[r2SCAN-D4//ωB97X-D3(BJ)] F atom elimination from CFCl₂ upon gas-phase electron capture to leave the CCl₂⁻ anion (remark: not checked against measurements): thermodynamic threshold (T = 0 K) = 2.62 eV
[HSE06-D3//r2SCAN+rVV10] ZrCp(NMe2)3 adsorbed on α-cristobalite SiO2(101) with 2.4 OSiMe3 and 2.4 OH per nm², molecularly adsorbed at 0.61 per nm² (remark: not checked against measurements; distant slab atoms move, so it may depend on the cell's size; one of several forms of this termination): binding energy to the surface (negative if bound) = -0.82 eV
[transition-state theory on r2SCAN+rVV10] amorphous Al₂O₃ with 7.2 OH/nm², benzaldehyde adsorbed, in-plane cell area 1.11 nm² (remark: not checked against measurements; one patch of a glass that a learned potential made; the slab has a lower form): activation energy of non-dissociative desorption at 250 °C (Arrhenius) = 1.09 eV, log10 A (s⁻¹), molecular desorption, 250 °C = 17.9, base-10 logarithm of the rate constant for desorption of the intact molecule in s⁻¹ at 150 °C = 4.8, base-10 logarithm of the rate constant for desorption of the intact molecule in s⁻¹ at 250 °C = 7.3, base-10 logarithm of the rate constant for desorption of the intact molecule in s⁻¹ at 350 °C = 9.0, base-10 logarithm of the rate constant for desorption of the intact molecule in s⁻¹ at 450 °C = 10.2
[RPBE//r2SCAN+rVV10] amorphous HfO₂ with 6.7×10¹⁴ F atoms/cm², reaction Hf* + 4 F* + 2 HCOOH(g) → Hf vacancy + HfF2(HCOO)2(g) + 2 HF(g) at a top Hf atom (originally bonded to 5 F and 1 O), 1.19 nm² slab cell (remark: r2SCAN+rVV10 missed its lab check on which materials etch; one patch of a glass that a learned potential made; the surface is metastable, as it has a lower form): overall reaction energy per removed atom = 2.30 eV
[optB88-vdW//rev-vdW-DF2] H-transfer step from adsorbed AlH₂Cl to the Ir(111) surface, AlH₂Cl* → AlHCl* + H* (remark: the same calculation in rev-vdW-DF2 missed its lab check; a bond is so stretched that an adsorbate may be little more than its pieces): forward activation barrier from the adsorbed reactant = 0.17 eV
[r2SCAN+rVV10] a stack of MoS2, WS2 and WS2 (bottom to top) in AbA BcB CaC stacking, sites lettered from the bottom, anions in capitals, strained to a common lattice (remark: not checked against measurements): layer 2 character of the conduction-band minimum (bottom layer = 1) = 0.00 %, layer 3 character of the conduction-band minimum (bottom layer = 1) = 0.00 %
[r²SCAN] Ga1 N1 in P6₃mc, B4 structure, fully relaxed (pure) shear in the (101̄0)[1̄21̄0] system: energy increase ΔE relative to the unsheared crystal at 1.4% shear strain = 0.8 meV per atom, energy increase ΔE relative to the unsheared crystal at 3.5% shear strain = 4.9 meV per atom, energy increase ΔE relative to the unsheared crystal at 7% shear strain = 19.6 meV per atom, energy increase ΔE relative to the unsheared crystal at 10.5% shear strain = 43.7 meV per atom, energy increase ΔE relative to the unsheared crystal at 14% shear strain = 76.0 meV per atom, energy increase ΔE relative to the unsheared crystal at 17.5% shear strain = 115.7 meV per atom
[r²SCAN] N at the Cu/TiN coincidence phase boundary with (111) planes facing each other and Ti-terminated TiN, interfacial solute density of one atom per 0.66 nm², 4:3 surface cells in coincidence at 30°, TiN side strained by -2.4% and -2.4% (remark: this method missed its lab check; an idealized interface, with no sites tried inside the TiN; the conductor would break within itself first): Rice-Wang strengthening energy per solute atom (positive = strengthening, negative = embrittling), solute remaining on the TiN surface = -1.40 eV, W_sep(segregated) − W_sep(clean) per unit area, solute on the TiN fracture surface = -0.34 J m⁻²
[r²SCAN] beta-Ga₂O₃ (C2/m) containing 1.6×10²¹ tungsten atoms per cubic centimeter in place of 4.17% of its gallium atoms, periodically repeated neutral dopants, site with 6 O neighbors and point symmetry m, r2SCAN lattice constants of the pristine host, no SOC (remark: not checked against measurements; dopant states pin the Fermi level, so the carrier count is an estimate): W character at the bottom of the conduction band = 8.5 %, exchange splitting of the conduction band minimum (minority minus majority spin) = 0.005 eV
[DD-r2SCAN] Ga1 In1 O4 Zn1 in P2/m, cobalt-on-gallium substitution, ordered cation arrangement, net magnetization 4 μB (q = 0), 3 μB (q = -1): charge-state transition level (−/0) referenced to the VBM = 2.55 eV, charge-state transition level (−/0) under the CBM = 1.53 eV
[LAK on r2SCAN geometries] amorphous In-Ga-Zn oxide (In:Ga:Zn = 3:1:2), O atom (bonded to 2 In and 1 Zn; to 3 In and 1 Zn without the defect; 3.02 Å from the defect) at interstitial H (charge -1; as a hydroxyl; nearest metals In at 2.6 Å, In at 2.6 Å, Ga at 2.7 Å, Zn at 2.8 Å and In at 3.1 Å) (remark: such values missed their lab check; a learned potential made the glass; it may ionize in a larger cell; metals trap two of the electrons, and in HSE06 such forms are almost never as stable as charge +1): oxygen-17 quadrupolar coupling C_Q = 2.91 MHz
[HSE06] β-Ga₂O₃, arsenic-on-oxygen substitution, O site, CN = 3 (Ga), d_avg = 1.91 Å, M = 1 μB (q = 0), 0 μB (q = -1) (remark: one charge is never the lowest (negative U); such barriers missed their lab check, and real ones can be far lower): classical barrier for electron capture at charge state 0 (configuration-coordinate diagram) = 0.01 eV, electron capture barrier from Marcus theory (initial charge state 0) = 0.01 eV
[HSE06 on r2SCAN+rVV10 geometries] 5-layer stack of MoS2 in AbA CaC AbA BaB AbA stacking, site order: bottom to top, uppercase = anion (remark: not checked against measurements): conduction band minimum at K relative to the top vacuum level = -4.270 eV, layer 1 character of the conduction-band minimum (bottom layer = 1) = 0.00 %, layer 2 character of the conduction-band minimum (bottom layer = 1) = 100 %, layer 3 character of the conduction-band minimum (bottom layer = 1) = 0.00 %, layer 4 character of the conduction-band minimum (bottom layer = 1) = 0.00 %, layer 5 character of the conduction-band minimum (bottom layer = 1) = 0.00 %
[ωB97M-V//ωB97X-D3(BJ)] the gas-phase dissociation Pt(CO)3(NH3)⁺ → Pt(CO)2(NH3) + CO⁺ (remark: not checked against measurements): energy of dissociation at 0 K = 7.48 eV
[r²SCAN] HfO₂ (Pca2₁) doped with Ce at 6.25% of the cation sublattice, biaxially strained (+2%) (001) film, single Hf₃₀Ce₂O₆₄ SQS, coherent polarization reversal by exchange of the polar and nonpolar spacer layers (remark: the same calculation in r2SCAN+rVV10 missed its lab check; real films switch at far lower fields): homogeneous-switching coercive field from the path's steepest slope, forward = 21.4 MV/cm, backward-switching intrinsic E_c, from the steepest gradient of the energy–polarization path = 21.6 MV/cm
[PBEsol + defect scattering theory] Al1 Ru1 in Pm3̄m, fluorine interstitial defect (remark: not checked against measurements; may not be converged with the cell's size): residual resistivity per atomic percent in the dilute limit = 12.6 μΩ cm per at.%
[scalar-relativistic r2SCAN] isolated neutral Cl–Nb diatomic system, spin-polarized (unrestricted), lowest state found: net number of unpaired electrons at 0.25 Å = 2, net number of unpaired electrons at 0.3 Å = 2, net number of unpaired electrons at 0.35 Å = 4, net number of unpaired electrons at 0.4 Å = 0.00, net number of unpaired electrons at 0.45 Å = 0.00, net number of unpaired electrons at 0.5 Å = 0.00
[r2SCAN molecular dynamics] pristine Cu(111) after an uptake of 1.5 Cl atoms nm⁻², recoil ejection of CuCl from the surface, kick along the outward normal to the group CuCl as a whole with ligands that it shared with its neighbours, which has 9 Cu-Cu and 2 Cl-Cu bonds to the surface and whose Cu lies 1.84 Å below the highest atom, 0.66 nm² cell at 0 K, one trajectory after a recoil of 4.85 eV: magnetic moment summed over the atomic spheres of the CuCl at 16.97 fs = 0.00 μB, magnetic moment summed over the atomic spheres of the CuCl at 35.24 fs = 0.00 μB, magnetic moment summed over the atomic spheres of the CuCl at 57.7 fs = 0.00 μB, magnetic moment summed over the atomic spheres of the CuCl at 81.33 fs = 0.00 μB, magnetic moment summed over the atomic spheres of the CuCl at 110.09 fs = 0.00 μB, magnetic moment summed over the atomic spheres of the CuCl at 150.28 fs = 0.00 μB
[HSE06 on r2SCAN geometries] interstitial Ga in a-SiN:H with 20 at.% H, ground-state site in each structural model, averaged over models (remark: not checked against measurements; the glass is a bond-switching model; the guest binds to a flaw of the glass in some cells): charge-state transition level (+/3+) referenced to the VBM = 0.96 eV, charge-state transition level (0/+) referenced to the VBM = 3.19 eV
[harmonic transition-state theory on optB88-vdW//rev-vdW-DF2] AlH(CH₃)Cl* dissociation into AlHCl* and CH₃* on the Al/Ir-terminated IrAl(110) surface (remark: the same calculation in rev-vdW-DF2 missed its lab check on barriers): reactive sticking coefficient at 300 °C (log10) = 0.0
[RPBE//rev-vdW-DF2] the reaction CuCl* → Cu* + Cl* on Al-terminated θ-CuAl2(001) (remark: the surface itself rearranges; no saddle, as the path falls straight to the products): peak energy of the proposed reaction pathway with respect to the adsorbed reactant = 0.27 eV, highest energy on the proposed pathway, relative to the vapor-phase reactant = -2.45 eV
[RPBE//r2SCAN+rVV10] Si(111) capped by a monolayer of H, one on each topmost Si, etch step (*Si)2SiF2 → the surface without it + SiF2(g) (SiF2 leaving; once the site has reacted with 1 HF), 1.15 nm² slab cell (remark: r2SCAN+rVV10 missed its lab check on desorption): reaction energy with the separated products as the final state = 2.04 eV
[ωB97M-V//ωB97X-D3(BJ)] reaction Si(CF₃)F⁺(g) → SiF⁺(g) + CF₃(g) (remark: not checked against measurements): energy of dissociation at 0 K = 0.59 eV
[transition-state theory on optB88-vdW//r2SCAN+rVV10 (no better than guessing on published processes)] Ru(0001) (bare) versus the hydroxylated monoclinic ZrO₂(1̄11) surface (4.5 bridging OH groups per nm²), initial uptake of tricarbonyl(trimethylenemethane)ruthenium after the inhibitor trimethoxy(propyl)silane (100 Pa; a layer with a one-molecule gap in each cell wherever it stays), 10 Pa precursor partial pressure (remark: r2SCAN+rVV10 missed its lab check on sticking probabilities; first steps on ideal surfaces, not a film's selectivity; the limits are for a further step that takes 1 s or no time; this approach missed its lab check on selectivity; uptake on Ru(0001) may be too high; uptake on ZrO2 may be too low): lower bound on log10(r_uptake on Ru(0001) / r_uptake on ZrO₂) at 150 °C = 0.0, lower bound on log10(r_uptake on Ru(0001) / r_uptake on ZrO₂) at 250 °C = 3.4, lower bound on log10(r_uptake on Ru(0001) / r_uptake on ZrO₂) at 350 °C = 3.5, upper limit of the common logarithm of the uptake rate on Ru(0001) divided by that on ZrO₂, 150 °C = 11.3, upper limit of the common logarithm of the uptake rate on Ru(0001) divided by that on ZrO₂, 250 °C = 11.4, upper limit of the common logarithm of the uptake rate on Ru(0001) divided by that on ZrO₂, 350 °C = 10.2
[r²SCAN] amorphous In₂O₃ (a-In₂O₃), O atom (bonded to 3 In; 2.98 Å from the defect) at an O vacancy holding two H (charge +2; as one H on metal and a hydroxyl; the missing O was bonded to 4 In; nearest metals In at 2.0 Å, In at 2.1 Å, In at 2.7 Å, In at 2.8 Å and In at 3.8 Å) (remark: such values missed their lab check; a learned potential made the glass): oxygen-17 quadrupolar coupling C_Q = 5.17 MHz, quadrupolar asymmetry = 0.48
[DD-RSH-CAM] cubic perovskite SrTiO₃, aluminum-on-strontium substitution (remark: this method missed its lab check): highest stable charge state = 1 e, minimum stable charge state = 0.00 e
[RPBE + transition-state theory with r2SCAN vibrations] Al2 Y1 in Fd3̄m, 0.2 atomic percent excess yttrium (remark: the same calculation in r2SCAN missed its lab check on diffusion in compounds; a lower path may exist): E_a of the formula-unit net-transport diffusivity (not tracer) at 300 °C = 1.78 eV, log10 of the mass-transport (not tracer) diffusion coefficient of whole formula units in cm²/s at 100 °C = -28.4, log10 of the mass-transport (not tracer) diffusion coefficient of whole formula units in cm²/s at 300 °C = -20.0, log10 of the mass-transport (not tracer) diffusion coefficient of whole formula units in cm²/s at 400 °C = -17.7
[r²SCAN] In-Ga-Zn oxide (amorphous, 4:1:1 metal atomic ratio), Zn atom (bonded to 4 O; 2.68 Å from the defect) at interstitial H (charge -1; as a hydroxyl; nearest metals Ga at 2.5 Å, Zn at 2.7 Å, In at 2.7 Å, Zn at 3.1 Å and In at 3.2 Å) (remark: such values missed their lab check; a learned potential made the glass; it may ionize in a larger cell; metals trap two of the electrons, and in HSE06 such forms are almost never as stable as charge +1): nuclear quadrupole coupling constant C_Q of ⁶⁷Zn = -28.7 MHz, quadrupolar asymmetry = 0.42
[r2SCAN with semicore states] amorphous In-Ga-O with In:Ga = 1:1, O atom (bonded to 3 In and 1 Ga at 1.88 to 2.56 Å), quenched sample no. 1, free of defects (remark: such values missed their lab check; a learned potential made the glass): oxygen-17 quadrupolar coupling C_Q = 3.99 MHz
[r2SCAN+rVV10] TiN(111), with a full layer of O in the places of the next N, after adsorbing 19.4 Cl per nm², 0.93 nm² slab cell (remark: a rebuilt layer, which a real surface needn't reach; from a provisional projection): Cl-Ti ICOHP (avg.), added Cl attached to 1 Ti = -5.06 eV, mean chlorine–titanium bond order (ICOBI) for added chlorine bound to 1 Ti = 1.09
[binary-encounter-Bethe (BEB) theory on Hartree-Fock orbitals with an ωB97M-V threshold] gaseous GaClBr, name: bromochlorogallium (remark: not checked against measurements): 10 eV total electron ionisation (EI) cross-section = 0.0894 Å², 12 eV total electron ionisation (EI) cross-section = 0.368 Å², 15 eV total electron ionisation (EI) cross-section = 1.84 Å², 20 eV total electron ionisation (EI) cross-section = 4.42 Å², 30 eV total electron ionisation (EI) cross-section = 7.43 Å², 50 eV total electron ionisation (EI) cross-section = 9.62 Å²
[ωB97M-V//ωB97X-D3(BJ)] gas-phase dissociative electron attachment e⁻ + CuMe → Cu + CH3⁻ (remark: not checked against measurements): thermodynamic threshold (T = 0 K) = 2.39 eV